{"compound": "CaSc2Hf3Co4Bi4Te2", "space_group": "P3m1", "method": "DFT-r2SCAN", "calculated energy band gap [eV]": 0.08}